formula	space group	theory	remark	average ε∞	polarization-averaged long-wavelength refractive index
Ca1 Cl1 O6 Tl1	P312	GAM	doubtful	4.375	2.092
K1 Na2 Se4 V1	I-42m	r2SCAN	doubtful	4.801	2.191